Calculated properties

r2SCAN meta-GGA predicts that an O atom (neighbours Ga at 1.94 Å (which has 3 O), Ga at 1.94 Å (5 O), In at 2.12 Å (6 O); 3.54 Å from the defect) at an O vacancy (charge 0; the missing O was bonded to 3 Ga; nearest metals Ga at 1.9 Å, Ga at 2.2 Å, Ga at 2.4 Å, Ga at 2.6 Å and Ga at 3.9 Å) in a-In-Ga-O (cation ratio In:Ga = 1:5) (remark: such values missed their lab check; a learned potential made the glass) has an oxygen-17 quadrupolar coupling C_Q of 3.26 MHz and an EFG asymmetry parameter η of 0.61.
HSE06 hybrid DFT predicts that Al on Zr's site next to F on O's site in HfZrO4 in Pc (polar orthorhombic phase, Hf and Zr in alternate (001) planes, charge -1, spin 1/2, on the O site with 1 Hf and 2 Zr at a mean 2.11 Å, about C1 symmetry, nucleus: Zr with 6 O at 2.08 to 2.44 Å and 1 F at 2.47 Å, with the most spin) (remark: hardly checked against measurements for such a metal; the orbital term is left out, and may be large; the isotropic part lacks core polarization) has a ⁹¹Zr anisotropic hyperfine coupling constant b (A∥ = a + 2b) of -13.3 MHz.
ωB97M-V/C-PCM//B3LYP-D4 gives the aqueous cleavage of the Si-O bond of Si(OH)3-OH by water (helped by acetic acid) (3 further explicit waters, etchant at 1 mol/L, associative path) (remark: this method missed its lab check) a Δ‡G at 25 °C (greatest increase from the reactants or any preceding local minimum) of 75.0 kJ/mol and a per-bond log10 TST rate (rate in s⁻¹) for 1 M etchant at T = 25 °C of -0.3.
r2SCAN meta-GGA gives an In atom (with a share of the trapped electrons; neighbours O at 2.06, 2.14 and 2.15 Å; nearest metal In at 2.84 Å; 1.44 Å from the defect) at an O vacancy (charge 0; the missing O was bonded to 3 In; nearest metals In at 1.4 Å, In at 2.1 Å, In at 2.2 Å, Ga at 3.1 Å and Zn at 3.3 Å) in amorphous indium gallium zinc oxide with an atomic ratio of In:Ga:Zn = 2:3:1 (remark: not checked against measurements; a learned potential made the glass; with the core hole its sign may differ) an In 1s binding energy shift without final-state effects, relative to the In average in the defect-free film of 0.07 eV and a defect-induced initial-state shift in the In 1s binding energy of the same atom of 0.34 eV.
r2SCAN on HSE06 geometries predicts that the carbon–carbon complex (C<sub>Si</sub>–C<sub>i</sub>) in 4H-SiC (4H polytype, charge -1, spin 1/2, on the quasi-cubic site of Si, about Cs symmetry) has a net spin magnetization summed over all C sites of 0.78 electrons and a net spin magnetization summed over all Si sites of 0.22 electrons.
optB88-vdW//rev-vdW-DF2 gives CH<sub>3</sub>I* dissociation to CH<sub>3</sub>* + I* on the (110) face of Al-terminated D0₂₃ (ZrAl3-type) ZrAl<sub>3</sub> (remark: not checked against measurements) a reaction energy with each species adsorbed separately of -1.89 eV.
r2SCAN molecular dynamics predicts that the recoil ejection of Si(OH) from the surface of Si<sub>0.5</sub>Ge<sub>0.5</sub>(100):OH,H with OH at the Si and H at the Ge of each dimer, alternating sides of the row (kick along the outward normal to the group Si(OH) as a whole, which has 2 Si-Ge and 1 Si-Si bonds to the surface and whose Si lies 2.13 Å below the highest atom, 1.22 nm² cell at 0 K, one trajectory after a recoil of 8.098 eV) has a Si(OH) displacement along the outward normal at t = 8.8 fs of 0.51 Å, a Si(OH) displacement along the outward normal at t = 19.3 fs of 1.04 Å, a Si(OH) displacement along the outward normal at t = 31.3 fs of 1.54 Å, a Si(OH) displacement along the outward normal at t = 46.3 fs of 2.04 Å, a Si(OH) displacement along the outward normal at t = 62.8 fs of 2.54 Å and a Si(OH) displacement along the outward normal at t = 80.8 fs of 3.01 Å.
CCSD(T)//ωB97X-D3(BJ) predicts that the gas-phase ion-pair formation e⁻ + SiCl3(StBu) → SiCl3⁻ + StBu⁺ (rearranged) + e⁻ (remark: not checked against measurements) has a thermochemical threshold at 0 K of 7.32 eV.
PBEsol on rescaled r2SCAN geometries predicts that the Ti-O pair (Ti on Co's site and interstitial O) in Co in Fm-3m (108-site supercell) (remark: not checked against measurements; only an order of magnitude, with no vibrational entropy) has a log10 of the equilibrium association constant K = [XY]/([X][Y]) in dilute solution at 100 °C (pair and free-solute concentrations per host atom) of 10.7 and a log10 of the equilibrium association constant K = [XY]/([X][Y]) in dilute solution at 400 °C (pair and free-solute concentrations per host atom) of 6.3.
r2SCAN ΔSCF on r2SCAN+rVV10 geometries gives a Si atom (in SiH3; bonded to 3 H, and to O of the surface) of the adsorbed product of the step O-H* + SiH3(NiPr2) → O-SiH3* + HNiPr2 on hydroxylated anatase TiO2(001), with 4.7 terminal OH per nm² (coverage 0.78 per nm²) (remark: its lab check passed, but had no case like this; the real surface's full reconstruction is left out; the product may have lower forms) a Si 2p3/2 binding energy (referenced to the vacuum level of the adsorbate-free surface, calibrated to one measured line) of 106.67 eV.
LAK on r2SCAN geometries gives an O atom (bonded to 3 Ga at 1.86 to 1.97 Å) in a-Ga-Zn-O (cation ratio Ga:Zn = 5:1) (defect-free, quenched sample 3) (remark: such values missed their lab check; a learned potential made the glass) an oxygen-17 quadrupolar coupling C_Q of 4.86 MHz.
r2SCAN meta-GGA gives a Ga atom (neighbours O at 1.83, 1.86, 1.87 and 1.89 Å; nearest metal Ga at 3.07 Å; 1.77 Å from the defect) at an O vacancy (charge +2; the missing O was bonded to 3 In and 1 Ga; nearest metals Ga at 1.8 Å, In at 2.1 Å, In at 2.1 Å, In at 2.6 Å and Ga at 3.8 Å) in a-In-Ga-O (cation ratio In:Ga = 2:1) (remark: not checked against measurements; a learned potential made the glass; includes a lasting rearrangement of the glass; without the cell's charged background, about 0.2 eV higher per unit of positive charge; with the core hole its sign may differ) a Ga 1s binding energy shift without final-state effects, relative to the Ga average in the defect-free film of 0.02 eV and a defect-induced initial-state shift in the Ga 1s binding energy of the same atom of -0.38 eV.
HSE06 hybrid DFT predicts that a Si vacancy near the interface of SiO2 on Si0.75Ge0.25(001) strained to Si (5.0 Å into the Si0.75Ge0.25 from interface 1, at a site bonded to 1 Ge + 3 Si) (remark: one site in one model; a nearby site is lower; a lower state of another sort isn't counted; not converged with the cell's size; this method missed its lab check) has a U_eff (q = 0) of 0.19 eV and a U_eff (q = -1) of 0.49 eV.
LAK on r2SCAN geometries predicts that an O atom (bonded to 4 In; 2.89 Å from the defect) at interstitial H (charge -1; as H on metal; nearest metals In at 1.9 Å, In at 1.9 Å, In at 2.5 Å, In at 3.1 Å and In at 3.4 Å) in a-In-Zn-O (cation ratio In:Zn = 2:1) (remark: such values missed their lab check; a learned potential made the glass; the structure isn't a minimum in HSE06; usually not the lowest form at this charge; includes a lasting rearrangement of the glass) has an oxygen-17 quadrupolar coupling C_Q of -1.95 MHz.
DD-PBE0 on HSE06 geometries gives the lithium–lithium complex (Li<sub>Ga</sub>–Li<sub>i</sub>) in wurtzite GaN in P6<sub>3</sub>mc (charge 0, spin 1/2, about Cs symmetry, nucleus: Ga with 4 N at 1.93 to 1.96 Å, 1.94 Å from the atom with the most spin) a ⁶⁹Ga quadrupole coupling constant of 15.3 MHz and a site spin magnetisation (Voronoi-cell integration) of -0.007 electrons.
r2SCAN ΔSCF on HSE06 geometries predicts that an O atom (bonded to 3 In at 2.04 to 2.11 Å; 2.9 Å from the defect's centre; 3.2 Å into the amorphous In2O3 from the interface) at an In vacancy with added 3 H (charge 0; 3.4 Å into the amorphous In2O3 from the interface) in a stack of a-HfO<sub>2</sub>-coated a-In<sub>2</sub>O<sub>3</sub> (remark: atoms' shifts narrowly missed their lab check; one small model of the interface; includes a wider rearrangement of the stack) has a core-level shift (CLS) of O 1s from its mean binding energy inside the pristine (defect-free) amorphous In<sub>2</sub>O<sub>3</sub> of -0.35 eV.
r2SCAN+rVV10//rev-vdW-DF2 predicts that the reaction WOF4(g) + SiH(CH3)3(g) → W(s) + SiF4(g) + CO(g) + H2(g) + 2 CH4(g) (remark: this method missed its lab check, putting depositions too far uphill) has a reaction energy (electronic) of -1.11 eV, a free energy change of the reaction at 200 °C, 1 bar of each gas of -2.98 eV, a free energy change of the reaction at 300 °C, 1 bar of each gas of -3.33 eV and a free energy change of the reaction at 400 °C, 1 bar of each gas of -3.67 eV.
r2SCAN meta-GGA predicts that vacancy-mediated migration of niobium in NiAl in Pm-3m (on Ni's site, paired with a vacancy of Ni) has a magnetic moment of Nb at the transition state of 0 μ_B, a defect relaxation volume in the saddle-point configuration of 15.8 Å^3, a minimum Nb-Al distance at the transition state of 2.57 Å and a minimum Nb-Ni distance at the transition state of 2.80 Å.
r2SCAN on r2SCAN+rVV10 geometries gives intact adsorbed SiMe3(NMe2) on fluorinated monoclinic HfO2(001), with 7.6 bridging F per nm² (coverage 0.95 per nm²) (remark: one of several forms of this termination; the surface is metastable, as it has a lower form) a ΔE<sub>vac</sub> relative to the adsorbate-free surface of -0.97 eV.
DFT (PBEsol) gives Ni substitution for Ti at the (113) TB of C54 TiSi<sub>2</sub> (one solute atom per 0.72 nm², with a the shortest axis and c the longest) (remark: not checked against measurements; the fracture surfaces are metastable) a free-surface minus interface segregation energy per solute atom (Rice-Wang, negative = embrittling), with the most stable site on either fracture surface of -0.51 eV.
r2SCAN meta-GGA predicts that a Zn atom (bonded to 4 O; 3.31 Å from the defect) at interstitial H (charge +1; as a hydroxyl; nearest metals Zn at 2.4 Å, Ga at 2.4 Å, Zn at 2.6 Å, In at 2.7 Å and Ga at 3.3 Å) in amorphous indium gallium zinc oxide with an atomic ratio of In:Ga:Zn = 1:1:4 (remark: such values missed their lab check; a learned potential made the glass; includes a lasting rearrangement of the glass) has a ⁶⁷Zn quadrupolar coupling constant C_Q of -12.8 MHz and an EFG asymmetry parameter η of 0.55.
r2SCAN with HSE06 band edges gives Ni on Y's site in YAG (Y3Al5O12) in Ia-3d (in the growth that favours it most, with chemical potentials relative to the elements of -1.31 eV for Ni and -8.35 eV for Y) (remark: not checked against measurements) a defect formation energy at the valence band maximum (q = +1) of 1.36 eV, a defect formation energy at the valence band maximum (q = 0) of 2.47 eV, a defect formation energy at the valence band maximum (q = -1) of 4.29 eV and a defect formation energy at the valence band maximum (q = -2) of 9.37 eV.
LAK ΔSCF on r2SCAN geometries predicts that a Zn atom (neighbours O at 1.89, 1.90, 1.91 and 2.26 Å; nearest metal Zn at 2.89 Å; 2.17 Å from the defect) at interstitial H (charge +1; as a hydroxyl; nearest metals Zn at 2.2 Å, Zn at 2.4 Å, Zn at 2.4 Å, Zn at 2.7 Å and In at 2.7 Å) in a-In-Zn-O (cation ratio In:Zn = 1:5) (remark: not checked against measurements; a learned potential made the glass; includes a lasting rearrangement of the glass; without the cell's charged background, about 0.2 eV higher per unit of positive charge) has a Zn 2p binding energy relative to the average for zinc in the defect-free film of 0.36 eV.
r2SCAN on HSE06 geometries predicts that Ca on Zr's site next to a vacancy of O in monoclinic ZrO2 in P21/c (charge -1, spin 1/2, on the O site with 3 Zr at a mean 2.09 Å, about C1 symmetry, nucleus: O with 3 Zr at 2.09 to 2.26 Å and 1 Ca at 2.34 Å, 4.54 Å from the atom with the most spin) (remark: in a test radical the isotropic part was over 25% off the all-electron value) has an isotropic hyperfine parameter a for ¹⁷O of -6.29 MHz and an axial component of the ¹⁷O hyperfine tensor, (A∥ − A<sub>iso</sub>)/2 of -3.10 MHz.